{"compound": "gaseous ZnCl(NiPr2)", "system": "name: chloro(diisopropylamido)zinc", "method": "ωB97M-V//ωB97X-D3(BJ)", "Zn 4s weight in the excess-electron MO of the relaxed anion [%]": 51, "Cl 3p weight in the excess-electron MO of the relaxed anion [%]": 9, "N 2p weight in the excess-electron MO of the relaxed anion [%]": 9, "fraction of the relaxed anion's excess-electron orbital outside the occupied free-atom shells [%]": 22, "√⟨r²⟩ of the excess-electron orbital at the anion's equilibrium structure [angstrom]": 2.1}
{"compound": "gaseous Zn(OSiH3)", "system": "name: (siloxo)zinc", "method": "ωB97M-V//ωB97X-D3(BJ)", "Zn 4s weight in the excess-electron MO of the relaxed anion [%]": 76, "O 2p weight in the excess-electron MO of the relaxed anion [%]": 11, "fraction of the relaxed anion's excess-electron orbital outside the occupied free-atom shells [%]": 7, "√⟨r²⟩ of the excess-electron orbital at the anion's equilibrium structure [angstrom]": 2.0}
{"compound": "gaseous ZnCl(iPr-amd)", "system": "name: chloro(N,N'-diisopropylacetamidinato)zinc", "method": "ωB97M-V//ωB97X-D3(BJ)", "Zn 4s weight in the excess-electron MO of the relaxed anion [%]": 54, "N 2p weight in the excess-electron MO of the relaxed anion [%]": 8, "Cl 3p weight in the excess-electron MO of the relaxed anion [%]": 8, "fraction of the relaxed anion's excess-electron orbital outside the occupied free-atom shells [%]": 24, "√⟨r²⟩ of the excess-electron orbital at the anion's equilibrium structure [angstrom]": 2.1}
{"compound": "gaseous ZnCl2(thf)", "system": "name: dichloro(tetrahydrofuran)zinc", "method": "ωB97M-V//ωB97X-D3(BJ)", "Zn 4s weight in the excess-electron MO of the relaxed anion [%]": 56, "Cl 3p weight in the excess-electron MO of the relaxed anion [%]": 20, "fraction of the relaxed anion's excess-electron orbital outside the occupied free-atom shells [%]": 19, "√⟨r²⟩ of the excess-electron orbital at the anion's equilibrium structure [angstrom]": 2.1}